AlInN2 (P2/m), P2/m order with 67% unlike pairs by PBEsol => ΔHf -0.36 eV atom⁻¹
rhombohedral Al5Sb4Bi (#160) by PET-OMat-S (machine-learned potential) => ΔHf -0.09 eV atom⁻¹
tetragonal MnFeCu3Ni3 (#115) by PET-OMat-S (machine-learned potential) (remark: without LO-TO splitting) => top zone-centre optical mode 267 cm-1
cubic TiIn (#221), on the lattice of HfIn by PBE => near-Fermi-level density of states (DOS, window half-width ≈ 0.2 eV) 1.228 states/eV per atom, spin polarisation in the vicinity of the Fermi level 39.60 %, largest atomic spin magnetic moment 0.624 μB
cubic ordered Si0.375Ge0.625 (#215), -1% biaxial strain in the (001) plane by CHGNet 0.3.0 (machine-learned potential) => V/N 22.5 Å³/atom
cubic PtNiSi (#216), +3% biaxial strain in the (110) plane by SevenNet-0 (machine-learned potential) => V/N 14.4 Å³/atom
tetragonal ordered Hf0.75Zr0.25O2 (#121), -1% uniaxial strain along [001] by PBEsol (remark: doubtful) => reciprocal of the direction-averaged inverse hole effective mass 1.786 mₑ
monoclinic SnSi2Ge3 (#8), Cm order by GFN1-xTB (tight binding) => Voigt–Reuss–Hill shear modulus 32.22 GPa, Hill-averaged Young's modulus 84.10 GPa, highest Γ-point phonon frequency of the simulation cell 350.2 cm-1, energy relative to the ordered Cc structure 12.87 meV/atom, Poisson's ratio (Voigt–Reuss–Hill average) 0.305, HV (empirical estimate) 4.865 GPa